{"formula": "Cd2Zn3S2Se3", "sg": "Imm2", "case": "-1.5% uniaxial strain along [010]", "xc": "DD-PBE0", "theoretical energy band gap [eV]": 2.1}
{"formula": "Nb2Pd3", "sg": "Immm", "case": "under uniaxial strain of -1.5% in the [010] direction", "xc": "HSEsol+SOC", "density of electronic states g(E) within roughly 0.2 eV on either side of the Fermi level [states/eV per atom]": 0.566}
{"formula": "PtCoO2", "sg": "R-3m", "xc": "vdW-DF-cx", "average volume per atom [Å^3/atom]": 10}
{"formula": "TaNi", "sg": "P4/nmm", "case": "-0.75% biaxial strain in the (001) plane", "xc": "r²SCAN", "frequency of the lowest Γ-point optical mode (negative values denote imaginary frequencies) [1/cm]": 142.7}